Computed values

Cu3SiSe4 [I-42m, tetragonal] | r²SCAN | enthalpy of formation -0.36 eV/atom
La2FeAlO6 [R-3, rhombohedral] | Boltzmann equation in r2SCAN+U (remark: without scattering by spins) | ratio of κ_ph along the most conductive direction to that along the least conductive (300 K, Boltzmann equation, r²SCAN+U) 1.19 | κ_lat along the lowest-conductivity axis (T = 300 K, BTE, r²SCAN+U) 3.38 W/(m K) | average κ_lat (r2SCAN+U, 300 K) 3.59 W/(m K)
InO [I4/mmm] | Boltzmann equation in r2SCAN+rVV10 | wave-like tunneling fraction of the lattice thermal conductivity at room temperature from the Boltzmann transport equation with r2SCAN 0.85 % | anisotropy factor κ_lat(max)/κ_lat(min) at room temperature from the BTE with the r2SCAN meta-GGA 1.26 | smallest principal value of the lattice thermal conductivity tensor at room temperature from the Boltzmann transport equation with r²SCAN 20.66 W/(m K) | average relative linewidth ⟨Γ/ω⟩ at room temperature from the r2SCAN phonon Boltzmann equation 1.71 % | direction-averaged lattice thermal conductivity κ_L at room temperature from dispersion-corrected r2SCAN 24.3 W/(m K)
Mg2ZnSeS2 [Cmc21, orthorhombic] | phonons at Γ and the response to a field (r2SCAN+rVV10) | DC dielectric constant specified in the AMSET settings 7.1 | effective polar-optical-phonon (POP) energy 45 meV
Fe3Co4(105) [I4/mmm, tetragonal] | r²SCAN | WF 4.57 eV
InNb3O9 [P21/c, monoclinic] | r2SCAN+rVV10 | density 5.36 g/cm³ | energy above the convex hull of competing phases 99 meV per atom | cohesive energy per atom 6.40 eV/atom
LaYV2O8 [I-4m2, tetragonal] | HSE06 | theoretical electronic band gap 4.64 eV
In2GeTe [I-42d, tetragonal] | HSE06 | theoretical smallest valence-to-conduction band separation at the same k-point 0.40 eV
HfVO4 [C2/m] | r2SCAN+U, quasi-harmonic to first order | orientation-averaged CLTE at room temperature calculated with r²SCAN+U 1.8 ×10⁻⁶ K⁻¹ | r²SCAN+U average coefficient of linear thermal expansion between 300 and 1000 K 3.0 ×10⁻⁶ K⁻¹ | r2SCAN+U Grüneisen parameter γ at room temperature 0.34 | r2SCAN+U thermal pressure coefficient at room temperature 0.81 MPa/K
MgGa2S4 [R-3m, rhombohedral], temperature: 300, carriers: electrons, doping: 19 | phonons at Γ and the response to a field (r2SCAN+rVV10) | DC dielectric constant specified in the AMSET settings 8.7 | effective polar-optical-phonon (POP) energy 39 meV
Ga4V2O9 [C2/c, monoclinic] | r2SCAN+U | density 5.89 g/cm³ | energy above the convex hull of competing phases 40 meV per atom
Ti3Mo13 [Amm2] | r2SCAN+rVV10 | bulk elastic modulus 244 GPa